Calculated properties

Crystal  Case  Functional  Remark  Result
O on C's site with added H near the interface of nitrided SiO2 on the polar faces of 4H-SiC  0.9 Å from interface 1 into the 4H-SiC, Si-face (0001) 4H-SiC in contact with nitrided SiO2  r2SCAN  one site in one model; not checked against measurements  energy required to remove the H atom to a free neutral atom at fixed defect charge +2 1.48 eV; energy required to remove the H atom to a free neutral atom at fixed defect charge +1 2.75 eV; energy required to remove the H atom to a free neutral atom at fixed defect charge 0 2.22 eV; binding energy with respect to free atomic hydrogen (positive when bound) for EF at the valence band edge of 4H-SiC 1.99 eV; energy gain on capture of a neutral H atom from vacuum (Fermi level at the centre of the 4H-SiC gap, positive if exothermic) 2.63 eV; energy gain on capture of a neutral H atom from vacuum (Fermi level at the 4H-SiC conduction-band minimum, positive if exothermic) 2.52 eV
N replacing one Si atom near the interface of the Si2N2O/Si(001) stack after H addition  3.9 Å from interface 1 on the Si side  HSE06  one site in one model; an unsure charge correction; not checked against measurements  energy required to remove the H atom to a free neutral atom at fixed defect charge +1 5.17 eV; binding energy relative to an isolated H atom with the Fermi level at the Si valence band maximum (positive = bound) 4.99 eV; hydrogen binding energy referenced to the free atom for a Fermi level in the middle of the silicon band gap (positive when bound) 4.28 eV
an N vacancy with added H near the interface of Si3N4 on Si(001)  0.3 Å into the amorphous Si3N4 from interface 1  HSE06  one site in one model; the defect moves or rebonds away from this site; the passivant doesn't stay bonded at the defect; includes a wider rearrangement of the stack; not checked against measurements  binding energy relative to an isolated H atom with the Fermi level at the Si valence band maximum (positive = bound) 2.39 eV; hydrogen binding energy referenced to the free atom for a Fermi level in the middle of the silicon band gap (positive when bound) 1.83 eV
(V_O + H) complex near the interface of a HfO2/SiO2 stack on a Si(001) substrate (model 2)  0.8 Å into amorphous SiO2 from interface 1, the upper Si(001) face against SiO2  HISS  one site in one model; not checked against measurements  binding energy relative to an isolated H atom with the Fermi level at the Si valence band maximum (positive = bound) 1.89 eV; hydrogen binding energy referenced to the free atom for a Fermi level in the middle of the silicon band gap (positive when bound) 1.19 eV